Simulation summary

We ran DD-PBE0 on an interstitial O2 molecule in amorphous InGaZnO4 of low density (5.24 g/cm³) (mean over sites beside voids) (remark: a learned potential made the glass; not checked against measurements; only 4 of 8 sites gave a value; it may sooner change its charge at most sites; a lower hop is often missed; one hop doesn't show how mobile it is; the sites that gave a value needn't be typical) and found that its lowest single-hop barrier (charge 0, O2 moves to another place) is 2.03 eV.